Simulation summary

formula  case  functional  remark  thermochemical reaction threshold ΔE(0 K) [eV]
gas-phase dissociative electron attachment e⁻ + Hf(NH2)(NMe2)3 → Hf(NH2)(NMe2)2⁻ + NMe2  -  B2GP-PLYP-D3(BJ)//ωB97X-D3(BJ)  not checked against measurements  3.90
gas-phase dissociative ionization e⁻ + PMe3 → PMe2⁺ + CH3 + 2 e⁻  -  ωB97M-V//ωB97X-D3(BJ)  not checked against measurements  10.92
H-loss channel forming Rh(PF3)2⁻ in DEA to gaseous RhH(PF3)2  -  PBE0-D3(BJ)//ωB97X-D3(BJ)  not checked against measurements  0.24
the gas-phase dissociative ionization e⁻ + MeN=CH2 → CH2NCH2⁺ + H + 2 e⁻  parent molecule: N-methylmethanimine  ωB97M-V//ωB97X-D3(BJ)  -  10.51
gas-phase dissociative electron attachment e⁻ + InMe3(SMe2) → InMe3⁻ + Me2S  -  ωB97M-V//ωB97X-D3(BJ)  not checked against measurements  0.34
gas-phase dissociative electron attachment e⁻ + SiF2(NEtMe) → SiF(NEtMe) + F⁻  -  PBE0-D3(BJ)//ωB97X-D3(BJ)  not checked against measurements  1.26
gas-phase dissociative electron attachment e⁻ + Mo(O)EtCl → MoEtCl⁻ (rearranged) + O  -  CCSD(T)//ωB97X-D3(BJ)  not checked against measurements; a large triples correction; a ground state's spin is unsure  5.36
the gas-phase dissociative ionization e⁻ + FeCp(OH) → FeCp + OH⁺ + 2 e⁻  -  B2GP-PLYP-D3(BJ)//ωB97X-D3(BJ)  not checked against measurements; a ground state's spin is unsure  17.41
the gas-phase dissociative electron attachment e⁻ + InMe(AsH3) → In(AsH3) + CH3⁻  -  PBE0-D3(BJ)//ωB97X-D3(BJ)  not checked against measurements  2.26
gas-phase dissociative electron attachment e⁻ + RhCp(NCMe) → Rh(NCMe)⁻ + Cp  NCMe: acetonitrile  ωB97M-V//ωB97X-D3(BJ)  not checked against measurements; a ground state's spin is unsure; spin-contaminated  2.50
gas-phase dissociative electron attachment e⁻ + CoCp(C2H4)2 → Co(C2H4)2⁻ + Cp  -  B2GP-PLYP-D3(BJ)//ωB97X-D3(BJ)  not checked against measurements; the double hybrid and the other functionals disagree; spin-contaminated  4.03
dissociative electron attachment to gas-phase SiBr2I2 yielding Br⁻ and SiBrI2  -  B2GP-PLYP-D3(BJ)//ωB97X-D3(BJ)  not checked against measurements  0.35